[r2SCAN-D4/SMD//B3LYP-D4 with no outer waters] aqueous conversion of [Zn(C6H4O2)(H2O)4] (octahedral, singlet, ligand bound by 2 phenolic O) to [Zn(C6H5O2)(OH)(H2O)2] (trigonal bipyramidal, singlet, ligand bound by 1 phenolic O and 1 phenolic OH, protonated at coordinated phenolic O), balanced by liquid water; ligand, in any protonation state: catecholate (remark: not checked against measurements): standard Gibbs energy change at 25 °C = 11.8 kJ/mol
[LC-ωPBE-D3(BJ)/SMD//B3LYP-D4 with no outer waters] aqueous conversion of [Ni(OH)2(H2O)4]⁺ (octahedral, doublet) to [NiO(H2O)5]⁺ (octahedral, quartet), balanced with H2O(l) (remark: not checked against measurements): standard Gibbs energy change at 25 °C = -3.1 kJ/mol
[r2SCAN-D4/SMD//B3LYP-D4 with no outer waters] aqueous conversion of [Ta(C2H6O7P2)(OH)3(H2O)] (octahedral, singlet, ligand bound by 2 phosphoryl O, protonated at alcohol O and phosphoryl O ×2) to [Ta(C2H6O7P2)(OH)3(H2O)2] (octahedral, singlet, ligand bound by 1 phosphoryl O, protonated at alcohol O and phosphoryl O ×2), balanced by liquid water; ligand, in any protonation state: 1-hydroxyethane-1,1-diphosphonate (remark: not checked against measurements): standard Gibbs energy change at 25 °C = 18.3 kJ/mol
[ωB97M-V/SMD//B3LYP-D4 with 12 explicit outer waters and a learned potential's vibrations] the aqueous conversion of [Cu(C2H3O2)2]⁻ (linear, singlet, ligand bound by 2 carboxyl O) to [Cu(C2H3O2)2(H2O)2]⁻ (tetrahedral, singlet, ligand bound by 2 carboxyl O), balanced by liquid water; ligand, in any protonation state: acetate (remark: not checked against measurements; unsure by about 10 kJ/mol): standard Gibbs energy change at 25 °C = 1.0 kJ/mol
[r2SCAN-D4/SMD//B3LYP-D4 with no outer waters] aqueous conversion of [MoO2(C2HO4)2(H2O)2] (distorted octahedral, singlet, ligand bound by 2 carboxyl O, protonated at carboxyl O ×2) to [MoO2(C2HO4)2] (octahedral, singlet, ligand bound by 4 carboxyl O, protonated at carboxyl O ×2), balanced by liquid water; ligand, in any protonation state: oxalate (remark: not checked against measurements): standard Gibbs energy change at 25 °C = -26.8 kJ/mol
[LC-ωPBE-D3(BJ)/SMD//B3LYP-D4 with no outer waters] aqueous conversion of [Sc(HO2)(H2O)5]²⁺ (distorted pentagonal bipyramidal, singlet, ligand bound by 1 O and 1 OH, protonated at coordinated O) to [Sc(HO2)(H2O)7]²⁺ (dodecahedral, singlet, ligand bound by 1 O, protonated at O), balanced by liquid water; ligand, in any protonation state: peroxide (remark: not checked against measurements): standard Gibbs energy change at 25 °C = 55.1 kJ/mol
[r2SCAN-D4/SMD//B3LYP-D4 with no outer waters] aqueous conversion of [Fe(C2H3O2)2(H2O)4]⁺ (octahedral, sextet, ligand bound by 2 carboxyl O) to [Fe(C2H3O2)2(H2O)3]⁺ (octahedral, sextet, ligand bound by 3 carboxyl O), balanced by liquid water; ligand, in any protonation state: acetate (remark: not checked against measurements): standard Gibbs energy change at 25 °C = 4.1 kJ/mol
[ωB97M-V/SMD//B3LYP-D4 with 12 explicit outer waters and a learned potential's vibrations] aqueous conversion of [Cu(CHO2)(H2O)3] (tetrahedral, singlet, ligand bound by 1 carboxyl O) to [Cu(CHO2)(H2O)] (linear, singlet, ligand bound by 1 carboxyl O), balanced by liquid water; ligand, in any protonation state: formate (remark: not checked against measurements; unsure by about 10 kJ/mol): standard Gibbs energy change at 25 °C = 1.0 kJ/mol
[r2SCAN-D4/SMD//B3LYP-D4 with no outer waters] the aqueous conversion of [Cd(C6H5N3)(H2O)5]²⁺ (octahedral, singlet, ligand bound by 1 ring N, protonated at ring N) to [Cd(C6H5N3)(H2O)6]²⁺ (pentagonal bipyramidal, singlet, ligand bound by 1 ring N, protonated at ring N), balanced by liquid water; ligand, in any protonation state: benzotriazole (remark: not checked against measurements): standard Gibbs energy change at 25 °C = 12.2 kJ/mol
[LC-ωPBE-D3(BJ)/SMD//B3LYP-D4 with no outer waters] aqueous conversion of [La(SO4)(H2O)7]⁺ (capped square antiprismatic, singlet, ligand bound by 2 sulfuryl O) to [La(SO4)(H2O)8]⁺ (capped square antiprismatic, singlet, ligand bound by 1 sulfuryl O), balanced by liquid water; ligand, in any protonation state: sulfate (remark: not checked against measurements): standard Gibbs energy change at 25 °C = 18.2 kJ/mol
[ωB97M-V/SMD//B3LYP-D4 with no outer waters] aqueous conversion of [Si(C2H4NO2)2(OH)4]²⁻ (octahedral, singlet, ligand bound by 2 amine N) to [SiO(C2H4NO2)2(OH)2]²⁻ (trigonal bipyramidal, singlet, ligand bound by 2 amine N), balanced by liquid water; ligand, in any protonation state: glycinate (remark: not checked against measurements): standard Gibbs energy change at 25 °C = 7.7 kJ/mol
[r2SCAN-D4/SMD//B3LYP-D4 with no outer waters] aqueous conversion of [Sr(OH)2(H2O)6] (distorted square antiprismatic, singlet) to [Sr(OH)2(H2O)5] (capped trigonal prismatic, singlet), balanced with H2O(l) (remark: not checked against measurements): standard Gibbs energy change at 25 °C = 0.9 kJ/mol
[ωB97M-V/SMD//B3LYP-D4 with no outer waters] aqueous conversion of [Pb(C2H7NO)(H2O)4]²⁺ (distorted pentagonal pyramidal, singlet, ligand bound by 1 alcohol OH and 1 amine N, protonated at coordinated alcohol O) to [Pb(C2H7NO)(H2O)3]²⁺ (square pyramidal, singlet, ligand bound by 1 alcohol OH and 1 amine N, protonated at coordinated alcohol O), balanced by liquid water; ligand, in any protonation state: ethanolamine (remark: not checked against measurements): standard Gibbs energy change at 25 °C = -2.0 kJ/mol
[LC-ωPBE-D3(BJ)/SMD//B3LYP-D4 with no outer waters] the aqueous conversion of [Cu(C6H15NO3)(H2O)]⁺ (roughly tetrahedral, singlet, ligand bound by 2 alcohol OH and 1 amine N, protonated at alcohol O and coordinated alcohol O ×2) to [Cu(C6H15NO3)(H2O)2]⁺ (tetrahedral, singlet, ligand bound by 1 alcohol OH and 1 amine N, protonated at alcohol O ×2 and coordinated alcohol O), balanced by liquid water; ligand, in any protonation state: triethanolamine (remark: not checked against measurements): standard Gibbs energy change at 25 °C = 28.1 kJ/mol
[ωB97M-V/SMD//B3LYP-D4 with 12 explicit outer waters and a learned potential's vibrations] aqueous conversion of [Ni(NO2)(H2O)4]⁺ (octahedral, triplet, ligand bound by 2 O) to [Ni(NO2)(H2O)5]⁺ (octahedral, triplet, ligand bound by 1 N), balanced by liquid water; ligand, in any protonation state: nitrite (remark: not checked against measurements; unsure by about 10 kJ/mol): standard Gibbs energy change at 25 °C = 12.0 kJ/mol
[ωB97M-V/SMD//B3LYP-D4 with no outer waters] the aqueous conversion of [Ti(C5H8NO2)(OH)3(H2O)] (distorted octahedral, singlet, ligand bound by 1 amine N and 1 carboxyl O) to [Ti(C5H8NO2)(OH)3] (trigonal bipyramidal, singlet, ligand bound by 1 amine N and 1 carboxyl O), balanced by liquid water; ligand, in any protonation state: L-prolinate (remark: not checked against measurements): standard Gibbs energy change at 25 °C = 10.3 kJ/mol
[ωB97M-V/SMD//B3LYP-D4 with no outer waters] the aqueous conversion of C6H8NO6⁻ (singlet, protonated at amine N and carboxyl O) to C6H8NO6⁻ (singlet, closed by a hydrogen bond from an acidic OH to another of its oxygens, protonated at carboxyl O ×2), ligand, in any protonation state: nitrilotriacetate (remark: not checked against measurements): standard Gibbs energy change at 25 °C = -1.9 kJ/mol
[PBE0-D3(BJ)/SMD//B3LYP-D4 with no outer waters] octahedral-to-trigonal-bipyramidal conversion [GeF3(OH)(H2O)2] → [GeF3(OH)(H2O)] in water (both S = 0), balanced with H2O(l) (remark: not checked against measurements): standard Gibbs energy change at 25 °C = -1.1 kJ/mol
[PBE0-D3(BJ)/SMD//B3LYP-D4 with no outer waters] aqueous conversion of [Zn(C2H7NO)(OH)(H2O)]⁺ (distorted tetrahedral, singlet, ligand bound by 1 alcohol OH and 1 amine N, protonated at coordinated alcohol O) to [Zn(C2H7NO)(OH)(H2O)3]⁺ (trigonal bipyramidal, singlet, ligand bound by 1 amine N, protonated at alcohol O), balanced by liquid water; ligand, in any protonation state: ethanolamine (remark: not checked against measurements): standard Gibbs energy change at 25 °C = 12.7 kJ/mol
[LC-ωPBE-D3(BJ)/SMD//B3LYP-D4 with no outer waters] aqueous conversion of [Cd(HPO4)(H2O)5] (distorted octahedral, singlet, ligand bound by 1 phosphoryl O, protonated at phosphoryl O) to [Cd(HPO4)(H2O)6] (capped trigonal prismatic, singlet, ligand bound by 1 phosphoryl OH, protonated at coordinated phosphoryl O), balanced by liquid water; ligand, in any protonation state: phosphate (remark: not checked against measurements): standard Gibbs energy change at 25 °C = 20.3 kJ/mol
[PBE0-D3(BJ)/SMD//B3LYP-D4 with no outer waters] aqueous conversion of [In(C3H2O4)(OH)(H2O)3] (octahedral, singlet, ligand bound by 2 carboxyl O) to [In(C3H3O4)(OH)2(H2O)3] (octahedral, singlet, ligand bound by 1 carboxyl O, protonated at carboxyl O), balanced by liquid water; ligand, in any protonation state: malonate (remark: not checked against measurements): standard Gibbs energy change at 25 °C = 30.6 kJ/mol
[ωB97M-V/SMD//B3LYP-D4 with no outer waters] aqueous conversion of [In(C2H3N3)(OH)(H2O)4]²⁺ (octahedral, singlet, ligand bound by 1 ring N, protonated at ring N) to [In(C2H3N3)(OH)(H2O)5]²⁺ (pentagonal bipyramidal, singlet, ligand bound by 1 ring N, protonated at ring N), balanced by liquid water; ligand, in any protonation state: 1,2,3-triazole (remark: not checked against measurements): standard Gibbs energy change at 25 °C = 17.6 kJ/mol
[LC-ωPBE-D3(BJ)/SMD//B3LYP-D4 with no outer waters] the aqueous conversion of [Ce(C2H6O7P2)(H2O)7]²⁺ (tricapped trigonal prismatic, singlet, ligand bound by 2 phosphoryl O, protonated at alcohol O and phosphoryl O ×2) to [Ce(C2H7O7P2)(OH)(H2O)6]²⁺ (tricapped trigonal prismatic, singlet, ligand bound by 2 phosphoryl O, protonated at alcohol O and phosphoryl O ×3), balanced by liquid water; ligand, in any protonation state: 1-hydroxyethane-1,1-diphosphonate (remark: not checked against measurements): standard Gibbs energy change at 25 °C = 9.6 kJ/mol
[ωB97M-V/SMD//B3LYP-D4 with no outer waters] aqueous conversion of [In(C2H3O2)(H2O)5]²⁺ (octahedral, singlet, ligand bound by 1 carboxyl O) to [In(C2H3O2)(H2O)5]²⁺ (pentagonal bipyramidal, singlet, ligand bound by 2 carboxyl O), ligand, in any protonation state: acetate (remark: not checked against measurements): standard Gibbs energy change at 25 °C = -1.1 kJ/mol
[r2SCAN-D4/SMD//B3LYP-D4 with no outer waters] the aqueous conversion of [Cd(C2O4)(H2O)4] (octahedral, singlet, ligand bound by 2 carboxyl O) to [Cd(C2O4)(H2O)3] (trigonal bipyramidal, singlet, ligand bound by 2 carboxyl O), balanced by liquid water; ligand, in any protonation state: oxalate (remark: not checked against measurements): standard Gibbs energy change at 25 °C = 8.8 kJ/mol
[ωB97M-V/SMD//B3LYP-D4 with no outer waters] aqueous conversion of [Ga(C2H7NO)(H2O)4]³⁺ (octahedral, singlet, ligand bound by 1 alcohol OH and 1 amine N, protonated at coordinated alcohol O) to [Ga(C2H8NO)(OH)(H2O)4]³⁺ (octahedral, singlet, ligand bound by 1 alcohol OH, protonated at amine N and coordinated alcohol O), balanced by liquid water; ligand, in any protonation state: ethanolamine (remark: not checked against measurements): standard Gibbs energy change at 25 °C = 6.2 kJ/mol
[LC-ωPBE-D3(BJ)/SMD//B3LYP-D4 with no outer waters] aqueous conversion of [MoF3(OH)(H2O)2] (distorted octahedral, triplet) to [MoF3(OH)(H2O)] (trigonal bipyramidal, triplet), balanced with H2O(l) (remark: not checked against measurements): standard Gibbs energy change at 25 °C = 21.6 kJ/mol
[PBE0-D3(BJ)/SMD//B3LYP-D4 with no outer waters] the aqueous conversion of [HfF5(H2O)2]⁻ (pentagonal bipyramidal, singlet) to [HfF5(H2O)]⁻ (octahedral, singlet), balanced by liquid water (remark: not checked against measurements): standard Gibbs energy change at 25 °C = -25.7 kJ/mol
[ωB97M-V/SMD//B3LYP-D4 with 12 explicit outer waters and a learned potential's vibrations] aqueous conversion of [Al(C6H5O2)(H2O)4]²⁺ (octahedral, singlet, ligand bound by 1 phenolic O and 1 phenolic OH, protonated at coordinated phenolic O) to [Al(C6H5O2)(H2O)5]²⁺ (octahedral, singlet, ligand bound by 1 phenolic O, protonated at phenolic O), balanced by liquid water; ligand, in any protonation state: catecholate (remark: not checked against measurements; unsure by about 10 kJ/mol): standard Gibbs energy change at 25 °C = 28.0 kJ/mol
[LC-ωPBE-D3(BJ)/SMD//B3LYP-D4 with no outer waters] aqueous conversion of [Pb(C2H3N3)(H2O)5]²⁺ (distorted pentagonal pyramidal, singlet, ligand bound by 1 ring N, protonated at ring N) to [Pb(C2H3N3)(H2O)3]²⁺ (seesaw, singlet, ligand bound by 1 ring N, protonated at ring N), balanced by liquid water; ligand, in any protonation state: 1,2,4-triazole (remark: not checked against measurements): standard Gibbs energy change at 25 °C = -12.7 kJ/mol
[LC-ωPBE-D3(BJ)/SMD//B3LYP-D4 with no outer waters] aqueous conversion of [Sc(HPO4)(H2O)5]⁺ (pentagonal bipyramidal, singlet, ligand bound by 2 phosphoryl O, protonated at phosphoryl O) to [Sc(HPO4)(H2O)6]⁺ (capped trigonal prismatic, singlet, ligand bound by 1 phosphoryl O, protonated at phosphoryl O), balanced by liquid water; ligand, in any protonation state: phosphate (remark: not checked against measurements): standard Gibbs energy change at 25 °C = 13.0 kJ/mol
[r2SCAN-D4/SMD//B3LYP-D4 with no outer waters] aqueous conversion of [Hf(HO2)(OH)3(H2O)2] (distorted pentagonal bipyramidal, singlet, ligand bound by 1 O and 1 OH, protonated at coordinated O) to [Hf(O2)(OH)2(H2O)3] (pentagonal bipyramidal, singlet, ligand bound by 2 O), balanced by liquid water; ligand, in any protonation state: peroxide (remark: not checked against measurements): standard Gibbs energy change at 25 °C = -7.6 kJ/mol